When NbTaMgBa3O9 (P3m1) is calculated with r2SCAN, the ordinary index of refraction n_o (E ⊥ c) is 2.099 and the n_c is 2.071. We ran r2SCAN+U on VZn2O4 (C2/m) and found that its avg. on-site spring constant k of Zn is 173 N/m, its avg. on-site spring constant k of V is 314 N/m and its avg. on-site spring constant k of O is 208 N/m. When AsPO4 (Pnma) is calculated with r2SCAN and r2SCAN+rVV10, the optical permittivity ε_opt is 3.24, the vibrational part of the static dielectric constant is 5.23, the refractive index (RI) is 1.80, the birefringence δ is 0.113, the electronic zero-frequency reflectivity R(0) is 0.081 and the electronic dipole polarizability is 7.58 Å³ per formula unit. When electron carriers in ZnN2H6Se4 (P21) is calculated with HSE06+SOC, the thermopower at 300 K for a doping level of 1e+18 cm⁻³ is -533 μV K⁻¹, the thermopower at 300 K for a doping level of 1e+19 cm⁻³ is -336 μV K⁻¹, the thermopower at 300 K for a doping level of 1e+20 cm⁻³ is -148 μV K⁻¹ and the thermopower at 300 K for a doping level of 1e+21 cm⁻³ is -31 μV K⁻¹.